First-principles data

We ran DFT-r2SCAN on strontium calcium titanium nitride (SrCaTi₂N₄) [P4mm, #99] and found that its largest longitudinal e is 0.89 C/m², its largest longitudinal d is 8.1 pC/N, its largest shear d is 21.0 pC/N, its size of hydrostatic d is 0.1 pC/N, its largest longitudinal g is 29.9 mV m/N and its largest thickness coupling k2 is 1.6 %.

We ran HSE06+SOC on p-type conduction in calcium gallium tin oxide (CaGa₂SnO₆) [R3̄, #148] and found that its Seebeck coefficient at 600 K (doping 1e+18 per cm³) is 874 μV/K, its Seebeck coefficient at 600 K (doping 1e+19 per cm³) is 675 μV/K, its Seebeck coefficient at 600 K (doping 1e+20 per cm³) is 477 μV/K and its Seebeck coefficient at 600 K (doping 1e+21 per cm³) is 278 μV/K.